Calculations on MnFePtNi in P3m1 with MACE-MPA-0 (machine-learned potential) yield an arithmetic mean of the Voigt and Reuss shear moduli of 64.41 GPa, a Hill Young's modulus E_H of 168.3 GPa, a c11 of 239.2 GPa, a c12 of 107.1 GPa, a c13 of 78.93 GPa and a c33 of 296.4 GPa.
With PBEsol, we obtain for a sheet of PbTiCl3I3 a lattice parameter a of 7.259 Å, a ⟨d_NN⟩ of 2.575 Å, a vertical height h between the lowest and highest atoms of 2.988 Å, a shortest Cl–X distance (X in the first shell) of 2.271 Å and a first-shell Cl bond distance (max.) of 2.271 Å.
With PBEsol, we obtain for K2AuAs in Cmcm (+2% biaxial strain in the (001) plane, other dimensions held) a ⟨d_NN⟩ of 2.954 Å, a shortest Au–X distance (X in the first shell) of 2.500 Å and a first-shell Au bond distance (max.) of 2.500 Å.
Calculations on Sn3SiGe2 in Imm2 (-2% biaxial strain in the (001) plane) with r2SCAN yield a strain energy of 7.154 meV per atom and an average in-plane stress (σ_xx + σ_yy)/2 (tensile > 0) of -2.078 GPa.
Calculations on Mo6NiSe8 in R-3 with MACE-MPA-0 (machine-learned potential) yield an atomic volume of 20.3 Å^3/atom.
Calculations on CdV2O6 in C2/m with PBEsol yield a directionally averaged hole effective mass (harmonic mean) of 2.570 m0.
With PBEsol, we obtain for FeCo3 in Pm-3m (remark: doubtful: it includes the strain energy of another functional's geometry) a relative total energy (Pmm2 phase taken as zero) of -27.24 meV per atom.
Calculations on a freestanding sheet of HfSnS2Se2 (+1.5% uniaxial strain along a shortest lattice vector) with PBE yield a strain energy of 1.711 meV per atom and a σ_2D (uniaxial, tensile positive) of 0.929 N/m.
Calculations on ordered Cd0.75Zn0.25S0.5Se0.5 in Pm (+2.4% biaxial strain in the (001) plane) with SevenNet-0 (machine-learned potential) yield an atomic volume of 27.1 Å^3/atom.
With r2SCAN, we obtain for Ir2PtNiSi4 in Pm (-2% biaxial strain in the (100) plane) a lattice parameter a of 5.465 Å, a unit cell dimension b of 3.405 Å, a c of 5.861 Å, a crystal density of 11.43 g/cm³, a ⟨d_NN⟩ of 2.358 Å and a shortest Ir–X distance (X in the first shell) of 2.340 Å.
Calculations on TiSnSi2O8 in P3 (at 4.5 GPa) with HSEsol yield a calculated lowest direct band-gap energy E_dir of 5.468 eV.
Calculations on Sr2PtO2S2 in Imm2 with PET-OMat-S (machine-learned potential) yield an atomic volume of 19.2 Å^3/atom.
Calculations on a sheet of InOCl with PBEsol yield a ⟨d_NN⟩ of 2.272 Å, a vertical height h between the lowest and highest atoms of 5.603 Å, a lattice parameter a of 3.522 Å, a unit cell dimension b of 4.106 Å and an In-site bond length averaged over the 4 nearest neighbours of 2.187 Å.
Calculations on AgNO3 in R-3c with HSE06@PBE yield a calculated band gap of 3.23 eV.
With rVV10, we obtain for Mo3TiS5Se3 in P3m1 (on the lattice of Hf3TiS5Se3) a near-Fermi-level density of states (DOS, window half-width ≈ 0.4 eV) of 0.873 states/eV per atom.
Calculations on Ti3Pb3S2O2 in C2 with LDA yield a near-Fermi-level density of states (DOS, window half-width ≈ 0.2 eV) of 0.781 states/eV per atom and a highest spin moment of any atom of 0.000 μB.
Calculations on GaAlO3 in R32 (+2% biaxial strain in the (0001) plane, other dimensions held) with MACE-MPA-0 (machine-learned potential) yield a strain energy of 12.77 meV per atom and an average in-plane stress (σ_xx + σ_yy)/2 (tensile > 0) of 10.43 GPa.
With PET-OMAD-S+D3(BJ) (machine-learned potential), we obtain for W4S3Se4Te in Cm a min. optical phonon freq. at Γ (imag. as negative) of 27.48 1/cm.
Calculations on CaMnSSe in Cm with PBEsol yield a CBM effective mass of 0.61 m0.
With LDA, we obtain for CdI2-type MgI2 in P-3m1 (+2.4% biaxial strain in the (0001) plane, other dimensions held) a directionally averaged hole effective mass (harmonic mean) of 0.609 m0.
With PET-OMAD-S (machine-learned potential), we obtain for ordered Ge1.5Sn1.5N4 in P-6 (remark: without LO-TO splitting) a highest optical phonon frequency at Γ of 831 1/cm.
With PBEsol, we obtain for Mo3Ru3Al5 in Cm (-1.2% biaxial strain in the (001) plane) an atomic volume of 14.3 Å^3/atom.
Calculations on Fe2PtNi in I4/mmm with PET-OMat-S (machine-learned potential) yield a c44 of 186.6 GPa, a Poisson's ratio (Hill) of -0.024, a longitudinal wave speed c_L in a polycrystal of 4.460 km/s, an aggregate shear-wave velocity V_S of 3.190 km/s and a θ_D from elastic constants of 451.6 K.
Calculations on TiNb3Mo2C3 in P3m1 with revTPSS yield a near-Fermi-level density of states (DOS, window half-width ≈ 0.2 eV) of 0.524 states/eV per atom.